Simulation summary

| compound | space group | theory | energy relative to the body-centred cubic (bcc) structure [meV atom⁻¹] |
|---|---|---|---|
| hcp V | P6_3/mmc | RPA@r²SCAN | 241.6 |